DFT results

| crystal | space group | system | functional | remark | calculated min. direct gap [eV] | expt. |
|---|---|---|---|---|---|---|
| LuNaH2F2 | R3m | - | PBE0@PBE | - | 6.398 | - |
| In2GaP3 | P3m1 | - | MS2 | - | 1.017 | - |
| WMoSe2Te2 | P3m1 | +6.75% shear, axes [11-20] and [0001] | HSE06@PBE | - | 1.757 | - |
| SnZnSSe | - | atomically thin sheet | hybrid DFT (HSE06) | doubtful | 1.014 | - |
| zircon-type ScPO4 | I41/amd | +1.5% uniaxial strain along [110] | DFT (r2SCAN) | - | 5.508 | - |
| Pb2SnTiO6 | P4mm | pressurized to 12 GPa | hybrid DFT (HSE06) | - | 3.096 | - |
| Li2TaNbO6 | R3 | - | GW (G0W0@PBE) | - | 5.183 | - |
| bismuth(III) telluride (Bi2Te3) | R-3m | (0001)-plane biaxial strain: +1.2% | DFT (r2SCAN) | - | 0.378 | unstrained Bi2Te3 (R-3m): smallest direct gap 0.18 eV |
| SiGeO4 | Cmmm | - | HSE06@PBE | - | 4.633 | - |
| Ga2Al3P2As3 | R3m | at the lattice parameters of In2Al3P2As3 | DFT (r2SCAN) | - | 0.942 | - |
| In5GaN4As2 | P31m | - | PBE0 | - | 0.569 | - |
| α-Ga4GeO8 | C2/m | - | DFT (PBE) | - | 2.004 | - |
| Li2Sr2Mg2O5 | P-3m1 | - | HSE06@PBE | - | 5.298 | - |
| K4CdP2 | R-3m | on the lattice of K4ZnP2 | HSE06@PBE | - | 1.800 | - |
| scandium tantalate (ScTaO4) | Pnc2 | +1.6% [001] uniaxial strain, lateral dimensions fixed | DFT (PBEsol) | - | 3.614 | - |
| Ti4SSe7 | - | atomically thin sheet, at the lattice parameters of Sn4SSe7 | hybrid DFT (HSE06) | - | 1.195 | - |